| formula | symmetry | method | average DOS within approximately ±0.2 eV of the Fermi level [states/eV per atom] |
|---|---|---|---|
| Cd2InN | P63/mmc, #194 | r²SCAN+D3(BJ) | 0.416 |